Calculations on Li₅MnOF₅ in P6̄m2 with r²SCAN+U yield a calculated band gap of 2.6 eV. With r²SCAN, we obtain for Ca2Cu2Ga3 in C2/m a permittivity at 633 nm (ε1) of -6.5 and a permittivity at 633 nm (ε2) of 22. With r²SCAN, we obtain for V₄GeC₂P in P6̄m2 an energy of formation of -0.7 eV per atom. Calculations on SrAgAsO₄ in Cmcm with r²SCAN yield a bulk modulus of 86 GPa. With r²SCAN, we obtain for the 57Fe Mössbauer spectrum of FeNiSb6 in C2/m an isomer shift against α-iron (Fe) of 0.32 mm/s, a quadrupole splitting (Fe) of -0.24 mm/s, a field gradient Vzz (Fe) of -1.43 ×10²¹ V/m² and a field gradient's asymmetry (Fe) of 0.22. With r²SCAN, we obtain for Sc5Ir6Zn in Immm a unscreened plasma energy of free electrons of 4.99 eV, a least unscreened plasma energy over polarisations of 4.85 eV, a lowest plasmon of 13.12 eV, a plasmonic quality −ε1/ε2 at 633 nm of 0.49, a sunlight absorbed by an opaque piece of 39 % and a daylight through a 10 nm film of 36 %. Calculations on Ti₃NiPd₃ in C2/m with r²SCAN yield a field gradient Vzz (Ni) of 4.97 ×10²¹ V/m², a field gradient's asymmetry (Ni) of 0.86, a quadrupole coupling size (Ni) of 19.5 MHz and a highest NQR line (Ni) of 10.9 MHz. With r²SCAN+rVV10, we obtain for BaSr₂MgO in P4/mmm a states at the Fermi level of 0.58 per eV per atom. Calculations on Li₃Al(BO₃)₂ in P1̄ with r²SCAN yield an elastic constant (C44) of 49.3 GPa, an elastic constant (C55) of 59.3 GPa, an elastic constant (C66) of 50.3 GPa, an elastic constant (C14) of -7.4 GPa, an elastic constant (C15) of -4.5 GPa and an elastic constant (C16) of -7.6 GPa. Calculations on ZrMn2Ga5 in I4/mmm with r²SCAN+SOC yield a spin magnetisation of 0.58 T. Calculations on HfRhIrIn in I4̄m2 with r²SCAN yield a mean interband ε2 from 800 to 2500 nm of 15. Calculations on Hg₂TcO₂F₄ in C2/m with HSE06 yield a sizes of the largest moments within atomic spheres (Tc) of 0.54 μB. With r²SCAN, we obtain for Ni₃Cu₂Zn₂ in C2/m a bulk modulus of 169 GPa. With r²SCAN+U, we obtain for BiCr₂TiO₈ in Cmmm a nearest neighbours (Cr–O) of 1.92 Å, a nearest neighbours (Ti–O) of 1.95 Å and a nearest neighbours (Bi–O) of 2.06 Å. Calculations on LiGeTaO₅ in P2₁/c with r²SCAN yield an elastic constant (C46) of 4.4 GPa. With r²SCAN, we obtain for Sc₂Ti₃TaN₆ in C2/m a states at the Fermi level per eV per atom of its element (Sc 3d) of 0.20, a states at the Fermi level per eV per atom of its element (Ti 3d) of 0.75, a states at the Fermi level per eV per atom of its element (Ta 5d) of 0.44 and a states at the Fermi level per eV per atom of its element (N 2p) of 0.089.